{"compound": "(001)-oriented monoclinic HfO2 after surface hydroxylation (7.6 × 10¹⁴ OH/cm² in bridging sites)", "system": "O atom (bonded to C, and to Hf of the surface; accepting an H bond from O) of intact adsorbed hexafluoroacetylacetone (enol), surface coverage 0.95 nm⁻²", "method": "HSE06 ΔSCF on r2SCAN+rVV10 geometries", "remark": "its lab check passed, but had no case like this; at best metastable, as a reacted form is lower", "BE(O 1s) relative to E_vac of the surface prior to adsorption (single-line experimental calibration) [eV]": 536.49, "EB(O 1s) − EB(substrate O 1s) [eV]": 1.18}
{"compound": "low-cristobalite SiO2 (101) facet terminated by single silanols at 4.9/nm²", "system": "O atom (in Cl2HO3Si; bonded to O and Si) of the adsorbed product of the step O-SiHCl2* + O3 → O-SiCl2(OOOH)* (earlier: SiHCl3 binds at O-H and loses Cl as HCl), surface coverage 0.61 nm⁻²", "method": "r2SCAN ΔSCF on r2SCAN+rVV10 geometries", "remark": "its lab check passed, but had no case like this; the product may have lower forms", "BE(O 1s) relative to E_vac of the surface prior to adsorption (single-line experimental calibration) [eV]": 538.90, "EB(O 1s) − EB(substrate O 1s) [eV]": 0.93, "O 1s CLS in the initial-state approximation, relative to the substrate peak [eV]": 1.44, "final-state contribution to the O 1s core-level shift relative to the substrate peak [eV]": -0.51}